First-principles data

formula	system	functional	remark	result
adsorbed Mn cluster of size n = 6 on an isolated MoS$_{2}$ monolayer with a 1/16 fraction of S vacancies in its top S plane	most stable flat-lying geometry	r²SCAN+rVV10	the program warned about an electronic state; its magnetic state differs between methods; the flat form isn't level	shortest Mn-Mn distance in the cluster 2.51 Å; minimum distance to surface S atoms 2.40 Å; Q$_{Bader}$ of the cluster 2.79 e; cluster net spin magnetic moment from Hirshfeld analysis 0.5 μB; adhesion energy of the cluster to the support, without cluster relaxation energy (positive = attractive) 7.66 eV
manganese cluster of 6 atoms on Ru(0001) precovered with a complete H layer in fcc threefold hollows	most stable flat-lying geometry	r²SCAN+rVV10	-	shortest Mn-Mn distance in the cluster 2.62 Å; minimum distance to surface H atoms 1.97 Å; Q$_{Bader}$ of the cluster 3.05 e; cluster net spin magnetic moment from Hirshfeld analysis 1.0 μB; adhesion energy of the cluster to the support, without cluster relaxation energy (positive = attractive) 12.01 eV